Computed values

amorphous SiN:H containing 20 at.% hydrogen (modeled as Si44N62H26), reaction Si-N + HBr → Si-Br + H-N of one molecule with one Si-N bond, for one representative 1.74 Å Si–N bond, attacked Si coordinated by 4 N, leaving N by 3 Si, at 116° and 126° to the breaking bond
functional: rev-vdW-DF2 on r²SCAN+rVV10 geometries
remark: the same calculation in r2SCAN+rVV10 missed its lab check on reaction energies; the glass is a bond-switching model; the molecule splits at another bond first
ΔEr with respect to the isolated gas molecule and the empty glass host (exothermic if < 0): 1.29 eV

vacuum-separated ZrO2 (001) slab containing 12 cation planes and constructed from the non-centrosymmetric orthorhombic structure (space group Pca2_1), polar axis along c, 2 H2O adsorbed on each surface and 1 H⁺ transferred from the positive to the negative surface per 27 Å² cell
functional: one-shot HSE06 on r²SCAN+rVV10 orbitals and geometries
remark: not checked against measurements
surface formation energy (mean of both faces, relative to the crystal and free H2O at 0 K): -0.09 J m-2
E_rel w.r.t. monoclinic P21/c bulk and H2O(g) at 0 K: 50.3 meV per cation
energy of the uncleaved crystal above the bulk monoclinic phase (space group P21/c): 62.4 meV per cation

SiC(11-20) (4H polytype, otherwise H-capped), band of the Si-H stretch of SiH bonded to three C (the lower in wavenumber of 2 such; one mode per cell) at the reacting site before the step SiH4(g) → SiH3* + H* (at two bonded surface atoms (bare Si and bare C)), supercell cross-section 1.1 nm²
functional: rev-vdW-DF2
remark: not checked against measurements
infrared intensity per cell for polarization perpendicular to the surface: 26 km/mol

NH2 on an otherwise clean Ru(0001) surface, not dissociated, surface concentration 0.99E14 cm-2
functional: r²SCAN+rVV10
E_def(surface): 0.12 eV
adsorbate distortion energy: 0.02 eV
adsorbate-slab interaction energy, excluding deformation energies: -3.41 eV
Ec^nl contribution to E_ads: -0.18 eV
adsorption ΔZPE: 0.19 eV
maximum adsorbate vibrational wavenumber (harmonic approximation): 3513 cm-1